DFT-HSE06 gives Ba₆FeCoC₈ (space group P1̄, no. 2) a density of states within about 0.4 eV of the Fermi energy of 0.283 states/eV per atom, a DOS spin polarization near E_F of -4.17 % and a largest local magnetic moment (spin contribution) of 2.181 μB.
DFT-r2SCAN gives hcp Cu (space group P63/mmc) a density of states within about 0.4 eV of the Fermi energy of 0.331 states/eV per atom.